DFT results

LaYPt4Ga4 (P4mm), biaxial ε_∥ = +1%, (001) plane by GGA-PBEsol (remark: doubtful) → density of states at the Fermi level 0.667 states/eV per atom
MnCo (Amm2) by LDA → density of states within about 0.4 eV of the Fermi level 1.267 states/eV per atom, largest spin moment on one atom 0.001 μB
Ba2ZrTiO6 (P4/mmm), biaxial ε_∥ = -0.8%, (110) plane by GGA-PBE → strain normal to the (110) plane 0.528 %
MgCdW2O8 (P2), +2.4% uniaxial deformation along [001] by PET-MAD-S 1.6+D3(BJ) (machine-learned potential) → volume 11.7 Å³/atom
HfSiC2 (R3m) by PET-OMat-S (machine-learned potential) → lowest optical phonon at the zone centre (negative if imaginary) 127.6 cm⁻¹
WMoTe4, sheet by GGA-PBEsol → electron affinity 3.66 eV
Si5C3Ge2 (I-4m2), +2.4% uniaxial deformation along [001] by GGA-PBE → density of states within about 0.2 eV of the Fermi level 0.230 states/eV per atom, uniaxial stress, positive in tension 3.617 GPa
CsW3Cl9 (P-3), biaxial ε_∥ = +1.6%, (0001) plane by GGA-PBEsol → volume 26.7 Å³/atom
Ti4GaC2Bi (P-6m2), +1.5% uniaxial strain along [0001] by GGA-PBE → mean transverse strain -0.231 %
2H-SnS2 (P-3m1), +5.4% shear strain between [1-100] and [0001] by PBE+D3(BJ) → calculated band gap 1.19 eV; vs experiment: unstrained SnS2 (hexagonal, P-3m1): band gap = 2.3 eV
BiSbSTe2 (R3m) by r²SCAN+rVV10 (remark: without LO-TO splitting) → highest zone-center phonon frequency 205 cm-1
CuO (P42/mmc), P = 2 GPa by RPBE → density of states within about 0.2 eV of the Fermi level 0.571 states/eV per atom, mean Fermi velocity 2.892 10⁵ m/s
VWCP (R3m) by r²SCAN+rVV10 (remark: doubtful: it includes the strain energy of another functional's geometry) → formation energy -0.34 eV/atom
NbReS2Se2 (P3m1) by optB88-vdW → volume 20.3 Å³/atom
Zn3PbO4 (R3m) by LDA (remark: doubtful: it includes the strain energy of another functional's geometry) → formation energy -1.54 eV/atom
ZrNbNi2 (Pm) by PET-OMAD-S (machine-learned potential) → volume 15.1 Å³/atom